C2H4 on a-Si3N4 with 4.3 NH2 and 4.3 NH per nm², coverage 0.86 per nm², intact
functional: RPBE-D3//r²SCAN+rVV10
remark: not checked against measurements; one small patch, and a learned potential made the glass; the surface is metastable, as it has a lower form; at best metastable, as a reacted form is lower in r2SCAN+rVV10
binding energy to the surface (negative if bound): -0.37 eV

MoOF2 adsorbed on O-precovered Mo(110) with 10.7 O atoms per nm², 1.12 nm² cell
functional: r²SCAN+rVV10//rev-vdW-DF2
remark: the same calculation in rev-vdW-DF2 missed its lab check on clean surfaces; the layer rearranges into a higher form than its reference, and a lower one may exist; an adsorbed state may be short-lived; the layer has a lower arrangement that the search missed
ΔE_ads (negative for stable adsorption): -3.19 eV
change in adsorbate binding energy from the clean surface (positive = weakened, negative = strengthened): 1.44 eV

(3-aminopropyl)triethoxysilane adsorbed on α-cristobalite SiO2(101) with 4.9 single silanols per nm², coverage 0.61 per nm², intact
functional: RPBE-D3//r²SCAN+rVV10
remark: the same calculation in r2SCAN+rVV10 missed its lab check
binding energy to the surface (negative if bound): -1.50 eV

SiClF3(ads) on the mixed Si–Ti termination of C54-TiSi2(131) (unit cell edges a < b < c)
functional: rev-vdW-DF2
remark: this method missed its lab check
ΔE_ads (negative for stable adsorption): -0.60 eV
energy of formation from HF(g), SiH4(g), HCl(g) and H2(g): -5.24 eV

HfI4 adsorbed on diamond(100)-(2×1), with one H on each dimer atom, coverage 0.99 per nm², intact
functional: rev-vdW-DF2//r²SCAN+rVV10
remark: not checked against measurements
binding energy to the surface (negative if bound): -0.47 eV

Al(CH3)BrCl/γ-TiAl(110) (Al-terminated)
functional: RPBE//rev-vdW-DF2
remark: the same calculation in rev-vdW-DF2 missed its lab check
ΔE_ads (negative for stable adsorption): -0.97 eV
formation energy E_f with respect to solid aluminum and gaseous HBr, CH4, HCl and H2: -2.39 eV

CoCp(CO)2 adsorbed on bare Si0.5Ge0.5(100), with buckled dimers (p(2×2)), coverage 0.82 per nm², intact
functional: ωB97M-V//r²SCAN+rVV10
remark: the same calculation in r2SCAN+rVV10 missed its lab check; partly dissociated, with a bond stretched by over 18%; one random arrangement of the alloy
binding energy to the surface (negative if bound): -1.22 eV

IrF6 on CH3-precovered Ir(111) (5.8 CH3/nm²), 1.03 nm² cell
functional: rev-vdW-DF2
remark: this method missed its lab check on clean surfaces
ΔE_ads (negative for stable adsorption): -2.62 eV
change in adsorbate binding energy from the clean surface (positive = weakened, negative = strengthened): -0.28 eV

CH4 adsorbed on I-precovered Ru(0001) with 5.9 I atoms per nm², 1.02 nm² cell
functional: rev-vdW-DF2
remark: this method missed its lab check on clean surfaces
ΔE_ads (negative for stable adsorption): -0.23 eV
change in adsorbate binding energy from the clean surface (positive = weakened, negative = strengthened): -0.10 eV

Al/Sc-terminated Al3Sc(111) with adsorbed CH3CH(CH3)CH3
functional: RPBE//rev-vdW-DF2
remark: the same calculation in rev-vdW-DF2 missed its lab check
ΔE_ads (negative for stable adsorption): 0.16 eV
E_form using CH4 gas and H2 gas as references: 2.52 eV

NF3 on the TiN(111) surface passivated by 1 ML of oxygen in the next nitrogen lattice sites, a third of it O-H groups and the rest bare O, coverage 1.08 per nm², intact
functional: r²SCAN+rVV10
remark: not checked against measurements; an idealized termination; at best metastable, as a reacted form is lower in r2SCAN+rVV10
binding energy to the surface (negative if bound): -0.26 eV

CoCp(CO)2 adsorbed on Si(100)-(2×1), with one Cl on each dimer atom, coverage 0.85 per nm², intact
functional: RPBE-D3//r²SCAN+rVV10
remark: not checked against measurements
binding energy to the surface (negative if bound): -0.39 eV

ring species cyclo[CH2CH2CH2CH2CH2] adsorbed on Si-terminated PtSi(011), axes ordered b < a < c
functional: optB88-vdW//rev-vdW-DF2
remark: the same calculation in rev-vdW-DF2 missed its lab check
ΔE_ads (negative for stable adsorption): -0.53 eV
E_form using CH4 gas and H2 gas as references: 2.94 eV

SiFI3 adsorbate on a Mo/Si-terminated (110) slab of tetragonal MoSi2
functional: optB88-vdW//rev-vdW-DF2
remark: the same calculation in rev-vdW-DF2 missed its lab check
ΔE_ads (negative for stable adsorption): -3.14 eV
energy of formation from HF(g), SiH4(g), HI(g) and H2(g): -6.41 eV

bis(N,N'-diisopropylacetamidinato)nickel adsorbed on hydroxylated α-Al2O3(0001), with 15.3 bridging OH per nm², coverage 0.73 per nm², intact
functional: RPBE-D3//r²SCAN+rVV10
remark: not checked against measurements
binding energy to the surface (negative if bound): -1.36 eV

CH3NH2 adsorbed on Co/Si-terminated CoSi(100)
functional: RPBE//rev-vdW-DF2
remark: the same calculation in rev-vdW-DF2 missed its lab check
ΔE_ads (negative for stable adsorption): -0.83 eV
formation energy referenced to gas-phase CH4, NH3 and H2: 0.33 eV

RuF4 adsorbed on Al-terminated RuAl(100) precovered with 5.6 CH3 per nm², 1.07 nm² cell
functional: r²SCAN+rVV10//rev-vdW-DF2
remark: the same calculation in rev-vdW-DF2 missed its lab check on clean surfaces; the layer rearranges into a higher form than its reference, and a lower one may exist
ΔE_ads (negative for stable adsorption): -7.23 eV
change in adsorbate binding energy from the clean surface (positive = weakened, negative = strengthened): 1.26 eV

SO2 adsorbed on bare Ge(100), with buckled dimers (p(2×2)), coverage 0.78 per nm², intact
functional: ωB97M-V//r²SCAN+rVV10
remark: the same calculation in r2SCAN+rVV10 missed its lab check
binding energy to the surface (negative if bound): -1.30 eV

benzaldehyde adsorbed on 4H-SiC(0001), with one OH on each top Si atom, coverage 1.02 per nm², intact
functional: RPBE-D3//r²SCAN+rVV10
remark: not checked against measurements; an idealized termination
binding energy to the surface (negative if bound): -0.54 eV

SiHCl3 on the bare (111) surface of bixbyite Y2O3, coverage 0.52 per nm², intact
functional: rev-vdW-DF2//r²SCAN+rVV10
remark: not checked against measurements; at best metastable, as a reacted form is lower in r2SCAN+rVV10
binding energy to the surface (negative if bound): -1.51 eV

SiHCl3 adsorbed on a free monolayer of MoS2, coverage 0.72 per nm², intact
functional: rev-vdW-DF2//r²SCAN+rVV10
remark: not checked against measurements
binding energy to the surface (negative if bound): -0.36 eV

HBr/hydroxylated β-Ga2O3(010) with terminal and bridging OH coverages of 5.8 and 5.8 nm⁻² respectively, coverage 0.73 per nm², intact
functional: RPBE-D3//r²SCAN+rVV10
remark: not checked against measurements; at best metastable, as a reacted form is lower in r2SCAN+rVV10
binding energy to the surface (negative if bound): -0.33 eV

WOI4 adsorbed on Si-terminated tetragonal WSi2(112)
functional: optB88-vdW//rev-vdW-DF2
remark: the same calculation in rev-vdW-DF2 missed its lab check; the surface itself rearranges; some starts fell apart, so it may be short-lived
ΔE_ads (negative for stable adsorption): -3.64 eV
formation energy relative to W(s), HI(g), H2O(g) and H2(g): -5.17 eV

Al(C2H5)3 adsorbed on Al-terminated θ-CuAl2(001) precovered with 2.2 dmap per nm², 1.83 nm² cell, dmap: 1-dimethylamino-2-propoxide
functional: rev-vdW-DF2
remark: this method missed its lab check on clean surfaces; the surface itself rearranges; it may split as it lands
ΔE_ads (negative for stable adsorption): -1.06 eV